silver boride Ag₂B [No. 194]; SevenNet-0 (machine-learned potential); E_form 0.80 eV per atom
AlSiCN [P3m1], -2.4% uniaxial strain along [11-20]; HSE; computed smallest direct gap 5.327 eV
NbW4Mo [C2/m]; optB88-vdW; computed energy gap 0.00 eV
Ca2HfZrSbP3 [Pm]; rev-vdW-DF2; D(E) averaged from about 0.4 eV below to about 0.4 eV above EF 0.199 states/eV per atom; formation energy referenced to the P2/m phases of Ca₂HfZrSb₄ and Ca₂HfZrP₄ 46.83 meV atom⁻¹